rev-vdW-DF2 predicts that the reaction W(CH3C(CH2)(CH3)N)* → W* + CH3C(CH2)(CH3)N* on Si-terminated tetragonal WSi2(112) (remark: the saddle has no imaginary mode on a rigid slab; the barrier may be too low, as DFT didn't follow the whole path; a much lower path may exist; an earlier saddle may be higher) has a breaking W-N bond distance at the TS of 2.80 Å, a Bader charge on the adsorbate in the transition state (net) of -2.01 e and a change in forward activation energy on including zero-point energy of -0.03 eV. rev-vdW-DF2 gives dissociation of adsorbed W(N(CH₃)₂) into W* and N(CH₃)₂* on W(110) a breaking W-N bond distance at the TS of 3.08 Å, a transition-state imaginary-mode wavenumber with immobile slab atoms, sign dropped of 107 cm-1, a Bader charge on the adsorbate in the transition state (net) of -0.56 e and a change in forward activation energy on including zero-point energy of -0.03 eV.